rhombohedral ZrNb3Fe (space group #160) by PET-OMat-S (machine-learned potential) -> Voigt–Reuss–Hill shear modulus 36.07 GPa, polycrystalline Young's modulus (Hill) 99.69 GPa, second-order elastic constant C11 185.4 GPa, second-order elastic constant C12 117.8 GPa, second-order elastic constant C13 120.3 GPa, second-order elastic constant C33 181.0 GPa